Calculated properties

When rhombohedral PuBe2KCl8 in #148 is calculated with HSE06, the calculated min. direct gap is 3.61 eV. We ran r2SCAN on hexagonal SnZn2Sr2Si in #187 and found that its L* (CIELAB colour) is 76, its redness (a*) is -4, its b* (CIELAB color) is 12 and its CIELAB chroma C* is 13. We ran r2SCAN on Ca2LaTaN4 in Pmn21 and found that its effective mass of electrons is 1.10 m0. When hexagonal Ga5CoSc3 in #189 is calculated with r2SCAN, the average atomic basin volume of scandium from Bader analysis is 11.6 Å3, the average atomic basin volume of cobalt from Bader analysis is 16.5 Å3 and the average atomic basin volume of gallium from Bader analysis is 19.8 Å3. When monoclinic ZnAu3Ba3 in #12 is calculated with r2SCAN, the stiffness matrix element C46 is 1.9 GPa. When rhombohedral AgRu2MgY4 in #166 is calculated with r2SCAN, the σ_abs/V for a small spherical nanoparticle in water at λ = 400–700 nm is 18 μm²/μm³ and the σ_abs/V for a small spherical nanoparticle in water at λ = 700–1350 nm is 6.8 μm²/μm³. We ran r²SCAN+rVV10 on triclinic C11H9FN2O5 in #2 and found that its effective mass of electrons is 5.30 m0. We ran r2SCAN on monoclinic HfNpK2S4 in #10 and found that its largest local spin moment inside an integration sphere is 3.62 Bohr magnetons. We ran r2SCAN on tetragonal Sn2PtSrGe in #107 and found that its total DOS at the Fermi energy calculated with SOC is 0.25 per eV per atom. When monoclinic C10H10N4O2 in #15 is calculated with r²SCAN+rVV10 shifted to the HSE06 gap, the photon energy hν at the 1 per micron onset of direct absorption is 3.78 eV, the calculated energy difference ΔE (absorption onset minus band gap) is 0.03 eV, the photon energy hν at the 10 per micron onset of direct absorption is 3.78 eV, the absorption coefficient at 589 nm from direct transitions is 0.00 per μm and the theoretical maximum power conversion efficiency of a 0.5 μm thick solar cell from direct absorption is 0.3 %. We ran r2SCAN on triclinic W2ScCuO8 in #2 and found that its magnitude of the Sc quadrupole coupling constant is 15.9 MHz, its maximum scandium nuclear quadrupole resonance (NQR) frequency is 3.06 MHz, its main component Vzz of the EFG tensor at W is 19.1 ×10²¹ V/m² and its quadrupole asymmetry parameter for tungsten is 0.61. We ran r2SCAN on orthorhombic TlK in #64 and found that its Pugh ratio (K/G) is 2.78, its vl is 1.85 km s⁻¹, its vt is 0.92 km s⁻¹, its mean acoustic wave velocity is 1.03 km s⁻¹, its TD is 89 K and its theoretical minimum κL is 0.18 W/mK. When Ra2UO3N in Immm is calculated with r²SCAN shifted to the HSE06 gap, the long-wavelength limit of the optical refractive index n∞ is 2.10, the optical dielectric constant is 4.42, the refractive index at 589 nm is 2.15, the Δn(λ → ∞) is 0.194, the refractive-index anisotropy at 589 nm is 0.220 and the Abbe number is 29. When HfTi4Al in Cmmm is calculated with r2SCAN, the Ti–Ti nearest-neighbor distance is 2.87 angstrom, the Hf–Al nearest-neighbor distance is 2.93 angstrom and the Hf–Ti nearest-neighbor distance is 2.93 angstrom. We ran r2SCAN on orthorhombic Ga6ZnPb5S15 in #40 and found that its hole effective mass along the a axis is 1.3 m0, its hole eff. mass (c direction) is 3.3 m0 and its hole effective mass along [010] is 6.7 m0. When orthorhombic HfBa2O4 in #55 is calculated with r2SCAN, the effective mass of electrons is 0.59 m0. We ran r2SCAN on trigonal SnRhAcO6 in #163 and found that its ρλ product along the least favorable axis is 329 ×10⁻¹⁶ Ω m² and its transport spin polarization Pt is -100 %. When orthorhombic AgCsF5 in #71 is calculated with r²SCAN shifted to the HSE06 gap, the photon energy hν at the 10 per micron onset of direct absorption is 1.43 eV and the theoretical maximum power conversion efficiency of a 0.5 μm thick solar cell from direct absorption is 31.2 %. When tetragonal ZrRb2Br2Cl4 in #139 is calculated with r²SCAN+rVV10, the effective mass of electrons in the (001) plane is 2.8 m0 and the electron effective mass along the c axis is 1.2 m0. We ran r2SCAN on C15 Os2Pr and found that its ε2 at 3 eV excluding the intraband (Drude) term is 13 and its ε2 at 5 eV excluding the intraband (Drude) term is 9.0. We ran r2SCAN on YAgAu in Cmcm and found that its atomic volume is 21 Å3/atom. We ran r2SCAN on monoclinic Ra2N2H in #15 and found that its average net Bader charge per Ra atom is 1.33 e, its average net Bader charge per N atom is -0.95 e and its average net Bader charge per H atom is -0.77 e. When monoclinic GaIn3Au2Ca2 in #8 is calculated with r2SCAN, the average net Bader charge per Ca atom is 1.39 e, the average net Bader charge per Au atom is -1.35 e, the average net Bader charge per In atom is -0.01 e and the average net Bader charge per Ga atom is -0.04 e. When cubic Ni5AgTe8 in #216 is calculated with r2SCAN, the average net Bader charge per Ag atom is 0.00 e, the average net Bader charge per Ni atom is 0.11 e and the average net Bader charge per Te atom is -0.07 e. When monoclinic AmBaO3 in #15 is calculated with r2SCAN, the effective electron mass along a* is 2.7 m0, the electron effective mass along the c axis is 4.1 m0 and the electron effective mass along b is 4.2 m0. When cubic GeP2 in #205 is calculated with r2SCAN, the spectral reflectance R(λ) at 450 nm is 50 %, the spectral reflectance R(λ) at 550 nm is 48 %, the spectral reflectance R(λ) at 633 nm is 51 % and the spectral reflectance R(λ) at 650 nm is 51 %. We ran r²SCAN+rVV10 on tetragonal Bi2Sc2BaS in #123 and found that its average atomic basin volume of barium from Bader analysis is 30.5 Å3, its average atomic basin volume of scandium from Bader analysis is 12.2 Å3, its average atomic basin volume of bismuth from Bader analysis is 45.6 Å3 and its average atomic basin volume of sulfur from Bader analysis is 26.8 Å3. We ran r²SCAN+rVV10 on tetragonal AlGaSb2 in #115 and found that its shear modulus G is 33.4 GPa, its Young's modulus (Y) is 83.6 GPa, its negative ratio of transverse to axial strain is 0.25, its density is 4.90 g/cm³, its B is 56.6 GPa and its universal anisotropy factor AU is 0.44. When TiPdPt in Pnma is calculated with r2SCAN, the intraband plasma frequency is 2.57 eV, the rms band velocity at the Fermi level is 2.62 ×10⁵ m/s, the electrical resistivity times electron MFP is 21.8 ×10⁻¹⁶ Ω m², the lowest free-carrier plasma energy is 2.10 eV, the maximum plasma frequency is 3.01 eV and the resistivity–mean free path product along the best axis is 15.1 ×10⁻¹⁶ Ω m². We ran r²SCAN+rVV10 on monoclinic VCsOCl4 in #5 and found that its hole eff. mass (c direction) is 1.6 m0, its hole effective mass perpendicular to the bc plane is 6.0 m0 and its hole effective mass along [010] is 19 m0. When Ba3GaBi3 in Cmce is calculated with r²SCAN+rVV10, the occupation n_5p per Ba atom is 6.0, the occupied Ba 5p band centre relative to the VBM is -13.80 eV, the occupation n_4s per Ga atom is 1.3, the occupied Ga 4s band centre relative to the VBM is -6.45 eV, the occupation n_4p per Ga atom is 2.1 and the occupation n_6s per Bi atom is 1.8. When orthorhombic RhZr2Sc in #71 is calculated with r2SCAN, the magnitude of the Zr quadrupole coupling constant is 36.9 MHz, the maximum zirconium nuclear quadrupole resonance (NQR) frequency is 10.8 MHz, the main component Vzz of the EFG tensor at Rh is -5.97 ×10²¹ V/m² and the quadrupole asymmetry parameter for rhodium is 0.08.